HSE gives tetragonal Y₄Zn₄AlPb (#83) ((100) biaxial strain, ε = -2.4%) a calculated band gap of 0.00 eV.